Computed values

In-Ga-Zn-O in the amorphous phase, cation composition In:Ga:Zn = 2:3:1 was studied in DFT (r2SCAN) (remark: a learned potential made the glass), where its 3-fold coordinated Zn fraction equals 2 %, its 4-fold coordinated Zn fraction equals 66 %, its 5-fold coordinated Zn fraction equals 31 % and its 6-fold coordinated Zn fraction equals 1 %.

Within DFT (r2SCAN), amorphous InGaZnO4 (cooled at 3 K/ps) (remark: a learned potential made the glass) is found to have a 3-fold coordinated Zn fraction of 1 %, a 4-fold coordinated Zn fraction of 76 %, a 5-fold coordinated Zn fraction of 23 % and a 6-fold coordinated Zn fraction of 1 %.

Within DFT (r2SCAN), amorphous In-Ga-Zn oxide (In:Ga:Zn = 1:3:2) (remark: a learned potential made the glass) is found to have a 3-fold coordinated Zn fraction of 2 %, a 4-fold coordinated Zn fraction of 78 %, a 5-fold coordinated Zn fraction of 20 % and a 6-fold coordinated Zn fraction of 1 %.